CaRh4Ge2 [P42/mnm, No. 136]
functional: r2SCAN
mean Bader charge (Ca): 1.41 e
mean Bader charge (Rh): -0.40 e
mean Bader charge (Ge): 0.10 e

Hf8ON2 [C2/m]
functional: r2SCAN
mean Bader charge (Hf): 0.69 e
mean Bader charge (O): -1.52 e
mean Bader charge (N): -2.01 e

Sc2IrPd [Fm-3m]
functional: r2SCAN
mean Bader charge (Sc): 1.62 e
mean Bader charge (Ir): -2.04 e
mean Bader charge (Pd): -1.19 e

C7H6K3N3O4PbS3 [P21/m]
functional: r2SCAN+rVV10
mean Bader charge (K): 0.88 e
mean Bader charge (Pb): 1.38 e
mean Bader charge (C): 0.68 e
mean Bader charge (O): -1.29 e
mean Bader charge (N): -1.43 e
mean Bader charge (H): 0.06 e

NiSn2 [Cmce, No. 64]
functional: r2SCAN
mean Bader charge (Ni): -0.42 e
mean Bader charge (Sn): 0.21 e

CaV(CO3)2 [R-3, No. 148]
functional: r2SCAN+U
mean Bader charge (Ca): 1.67 e
mean Bader charge (V): 1.60 e
mean Bader charge (C): 2.37 e
mean Bader charge (O): -1.34 e

Fe3PdSb8 [P2/m, No. 10]
functional: r2SCAN
mean Bader charge (Fe): 0.05 e
mean Bader charge (Pd): -0.48 e
mean Bader charge (Sb): 0.04 e

Ca2IrSn8 [P4/mmm, No. 123]
functional: r2SCAN
mean Bader charge (Ca): 1.34 e
mean Bader charge (Ir): -1.26 e
mean Bader charge (Sn): -0.18 e